compound	symmetry	system	method	remark	result
SiBr(a) → Br(a) + Si(a) dissociation step on the Si-terminated (112) facet of tetragonal MoSi2	-	-	optB88-vdW//rev-vdW-DF2	the same calculation in rev-vdW-DF2 missed its lab check; the surface itself rearranges	forward activation barrier from the adsorbed reactant 0.14 eV
CuAl2	#140	Zn atom occupying a Cu lattice site	RPBE + defect scattering theory	not checked against measurements	average residual resistivity per at.% over crystal directions, dilute limit 0.271 μΩ cm per at.%
Si(001)-(2×1):H with non-rebonded SB steps	-	reaction SiCl2(g) + H* → SiHCl2* (insertion in a surface bond) at a surface Si atom at a step's edge, lateral cell area of 4.73 nm²	r2SCAN+rVV10	-	d(Si–Si) at the TS (bond formed) 2.37 Å; R(Si-H) in the transition-state geometry, new bond 1.65 Å; TS bond length of the Si–H bond that is cleaved 1.75 Å; lower limit of the transition-state imaginary frequency 217 1/cm
methylated amorphous SiO2 with 2.8 Si-CH3/nm² and 1.4 OH/nm² (model of SiOCH)	-	reaction O-H* + SiH2(NEt2)2 → O-SiH2(NEt2)* + HNEt2 (SiH2(NEt2)2 = bis(diethylamino)silane), slab cell with a surface area of 1.45 nm²	rev-vdW-DF2//r2SCAN+rVV10	not checked against measurements; one patch of a glass that a learned potential made; the slab may have a lower form	reaction energy to the adsorbed products, relative to the separated reactants -1.10 eV; reaction energy from the separated reactants to the separated products -0.87 eV; desorption energy of the gaseous by-product 0.23 eV
gaseous IrCp(CO)	-	name: carbonyl(cyclopentadienyl)iridium	ωB97X-D3(BJ)	a ground state's spin is unsure	minimum Ir–C distance between central atom and ligand 1.866 Å; center-to-ligand d_max(Ir–C) 2.276 Å; C–Ir–Cg angle (Cg = Cp ring centroid) 140 °
WTe2	Pmn21	r2SCAN structure, axes a < b < c	r2SCAN + SOC	without dispersion, so weakly bound layers or chains may lie too far apart; its Fermi surface is small, so slight doping could change this greatly	ballistic-limit conductance per cross-sectional area, current crossing the (001) plane 0.00951 ×10¹⁵ S/m²; ballistic-limit conductance per cross-sectional area, current crossing the (100) plane 0.0270 ×10¹⁵ S/m²; ballistic-limit conductance per cross-sectional area, current crossing the (010) plane 0.0312 ×10¹⁵ S/m²; ballistic-limit conductance per cross-sectional area, current crossing the (110) plane 0.0283 ×10¹⁵ S/m²; ballistic-limit conductance per cross-sectional area, current crossing the (101) plane 0.0264 ×10¹⁵ S/m²; ballistic-limit conductance per cross-sectional area, current crossing the (011) plane 0.0290 ×10¹⁵ S/m²
rs-GaN with 4.17 cation% In	-	zero external stress, random alloy modelled by one Ga46In2N48 SQS	DFT (LDA)	the same calculation in r2SCAN+rVV10 missed its lab check	energy relative to the wurtzite phase 867.7 meV per formula unit
transition state of the gas-phase oxidative addition Ir(hfac)(CO) + NH3 → IrH(hfac)(NH2)(CO)	-	singlet path; hfac: hexafluoroacetylacetonate	ωB97X-D3(BJ)	-	distance between the N and H atoms of the bond being broken 1.55 Å; Mayer bond order of the breaking N–H bond 0.33; bond-forming Ir···N distance 2.03 Å; Mayer bond order of the incipient Ir···N bond 0.81; bond-forming Ir···H distance 1.59 Å; Mayer bond order of the incipient Ir···H bond 0.72
Al2O3/cation-terminated In0.5Ga0.5As(001)	-	O atom (bonded to 3 Al at 1.75 to 1.98 Å; 2.6 Å from the defect's centre; 5.8 Å into the amorphous Al2O3 from the interface) at an O vacancy (charge 0; 4.5 Å into the amorphous Al2O3 from the interface) in a stack	PBEsol ΔSCF on HSE06 geometries	atoms' shifts narrowly missed their lab check; one small model of the interface; the alloy is an ordered stand-in	O 1s BE shift vs. the same atom without the defect -0.29 eV; initial-state O 1s binding energy shift relative to the same atom in the defect-free structure 0.08 eV; final-state (screening) contribution to the O 1s binding energy shift relative to the same atom in the defect-free structure -0.37 eV
amorphous InGaZnO4 of low density (5.53 g/cm³)	-	Ga atom (bonded to 4 O; 3.43 Å from the defect) at an O vacancy holding one H (charge +1; as H on metal; the missing O was bonded to 4 In; nearest metals In at 2.2 Å, In at 2.3 Å, In at 2.5 Å, In at 2.5 Å and Ga at 3.5 Å)	HSE06 on r2SCAN geometries	such values missed their lab check; a learned potential made the glass; the sign means little, as η is near 1	⁷¹Ga quadrupole coupling constant (C_Q) 12.8 MHz
amorphous InGaZnO_x (In/Ga/Zn molar ratio 2/2/1)	-	O atom (bonded to 1 In, 2 Ga and 1 Zn; 2.42 Å from the defect) at interstitial H (charge -1; as H on metal; nearest metals Ga at 1.7 Å, Zn at 1.7 Å, In at 3.0 Å, Ga at 3.0 Å and In at 3.2 Å)	DFT (r2SCAN)	not checked against measurements; a learned potential made the glass; usually not the lowest form at this charge; includes a lasting rearrangement of the glass; without the cell's charged background, about 0.2 eV higher per unit of positive charge; with the core hole its sign may differ	initial-state O 1s core-level shift (CLS) from the mean O binding energy in the defect-free film -0.45 eV; initial-state ΔBE(O 1s) vs. the same atom without the defect -0.04 eV
amorphous Al2O3 with 7.2 OH/nm²	-	reaction [C4H10O3P]* + Mo(PhEt)2 → [C4H10O3P]Mo(PhEt)* + PhEt (Mo(PhEt)2 = bis(ethylbenzene)molybdenum) at a full inhibitor layer of butylphosphonic acid (bound by BuPO3H2 + OH* → PC4H10O3* + H2O; 5.4 per nm²), less one molecule per cell,, surface cell area 1.11 nm², p = 10 Pa	transition-state theory on HSE06-D3(BJ)//r2SCAN+rVV10	not checked against measurements; crowded by its periodic images; from a constrained structure, not a true saddle; one patch of a glass that a learned potential made; the products lie above the transition state; the reference layer relaxed to a lower form; the separated products may be too high; the slab has a lower form; with estimated vibrations	log₁₀ of the net reaction rate per surface site (s⁻¹) at 150 °C, side reactions ignored -23.4; log₁₀ of the net reaction rate per surface site (s⁻¹) at 250 °C, side reactions ignored -19.1; log₁₀ of the net reaction rate per surface site (s⁻¹) at 350 °C, side reactions ignored -16.3
Mo	Im-3m	large monolayer island on the (211) surface, unreconstructed, Wulff shape at 0 K from the step along [-111], the step along [01-1] (that of faces tilted towards (111)) and the step along [0-11] (that of faces tilted towards (100))	RPBE on rescaled PBEsol geometries	the same calculation in r2SCAN+rVV10 missed its lab check; not converged with the slab's thickness or the k-mesh	greatest island width divided by narrowest island width 1.59; relative contribution of step edges parallel to [-111] to the island perimeter 55 %; relative contribution to the island's boundary length from step edges along [01-1] (as on surfaces offcut toward (111)) 22 %; relative contribution to the island's boundary length from step edges along [0-11] (as on surfaces offcut toward (100)) 22 %
adsorbed B2H6 on bare Cu(111)	-	not dissociated, surface concentration 1.14E14 cm-2	RPBE	the same calculation in r2SCAN+rVV10 missed its lab check	E_ad (negative values indicate attraction to the surface) -0.01 eV
RuF4 adsorbed on the (100) facet of RuAl with Al as the terminating layer	-	-	optB88-vdW//rev-vdW-DF2	the same calculation in rev-vdW-DF2 missed its lab check on binding energies	ΔG_ads (harmonic approximation, 200 °C, 10 Pa) -7.11 eV; ΔG_ads (harmonic approximation, 300 °C, 10 Pa) -6.81 eV; ΔG_ads (harmonic approximation, 400 °C, 10 Pa) -6.51 eV
Cl-loss channel forming HfH2Cl⁻ in DEA to gaseous HfH2Cl2	-	-	CCSD(T)//ωB97X-D3(BJ)	not checked against measurements	0 K thermochemical limit for the reaction 4.62 eV
gaseous AlBrI2⁺	-	doublet, cation of: bromodiiodoaluminium	ωB97X-D3(BJ)	-	harmonic frequency ω_1 (of 6 modes, lowest first) 65 1/cm; harmonic frequency ω_2 (of 6 modes, lowest first) 98 1/cm; harmonic frequency ω_3 (of 6 modes, lowest first) 122 1/cm; harmonic frequency ω_4 (of 6 modes, lowest first) 206 1/cm; harmonic frequency ω_5 (of 6 modes, lowest first) 312 1/cm; harmonic frequency ω_6 (of 6 modes, lowest first) 599 1/cm
amorphous HfO2 bearing 6.7 fluorine atoms per square nanometer	-	(dimethylamino)trimethylsilane adsorbed, slab cell with a surface area of 1.19 nm²	transition-state theory on rev-vdW-DF2//r2SCAN+rVV10	not checked against measurements; one patch of a glass that a learned potential made; the slab has a lower form	molecular desorption activation energy from the local Arrhenius slope at 250 °C 1.14 eV; log10(k_des/s⁻¹) for molecular desorption at 150 °C 5.8; log10(k_des/s⁻¹) for molecular desorption at 250 °C 8.4; log10(k_des/s⁻¹) for molecular desorption at 350 °C 10.2; log10(k_des/s⁻¹) for molecular desorption at 450 °C 11.4
amorphous InGaZnO_x (In/Ga/Zn molar ratio 1/1/4)	-	In atom (with a share of the trapped electrons; neighbours O at 2.17, 2.20, 2.23, 2.27 and 2.57 Å; nearest metal Ga at 2.82 Å; 1.77 Å from the defect) at an O vacancy (charge 0; the missing O was bonded to 1 In, 1 Ga and 1 Zn; nearest metals Ga at 1.4 Å, In at 1.8 Å, Zn at 2.5 Å, In at 3.5 Å and In at 3.5 Å)	HSE06 on r2SCAN geometries	such values missed their lab check, which had only other elements; a learned potential made the glass	nuclear quadrupole interaction constant C_Q(¹¹⁵In) -115 MHz; quadrupolar asymmetry parameter η_Q 0.79
elementary step CNC(CH3)NC* + O* → CNC(CH2)NC* + OH* on Co(0001)	-	-	rev-vdW-DF2	this method missed its lab check	ΔE‡ from the separately adsorbed reactants 1.32 eV
reaction SiBr* + H* → HBr* + Si* on Si-terminated C54-TiSi2(111)	-	-	r2SCAN+rVV10//rev-vdW-DF2	not checked against measurements; the surface itself rearranges	reaction energy at infinite separation of the adsorbed species 1.15 eV
bare GaAs(110)	-	band of the Hf-Cl stretch of Cl bonded to Hf (the higher in wavenumber of 2 such; one mode per cell) at the reacting site after the step HfCl4 → HfCl3* + Cl*, A_cell = 1.4 nm²	rev-vdW-DF2	not checked against measurements; the product may have lower forms	surface-normal component of the infrared intensity per cell 24 km/mol
a-InGaO (In:Ga = 1:2)	-	Ga atom (bonded to 4 O; 2.67 Å from the defect) at interstitial H (charge +1; as a hydroxyl; nearest metals Ga at 2.3 Å, In at 2.5 Å, Ga at 2.7 Å, Ga at 2.8 Å and In at 3.1 Å)	DFT (r2SCAN)	such values missed their lab check; a learned potential made the glass	⁷¹Ga quadrupole coupling constant (C_Q) 6.0 MHz; quadrupolar asymmetry parameter η_Q 0.50
C in place of O in the a-Al2O3 stack between TaN(001) electrodes, with an added 4.8 O/nm²	-	interface #1, 2.1 Å from the electrode's outermost atomic layer, first shell of 2 Al and 1 Ta, 8.0×10¹³/cm²	LAK	one site in one model; only its sign was checked against measurements	shift of the metal/oxide barrier for electrons (positive toward higher effective work function) 0.15 eV